Simulation summary

Q: What does DFT (r2SCAN) give for IrRh3V4 (space group Pmc21)?
A: The states at the Fermi level is 0.43 per eV per atom.

Q: What does DFT (r2SCAN) give for Al2Ir2CrTi2Mg (space group P-4m2)?
A: The states at the Fermi level is 0.19 per eV per atom.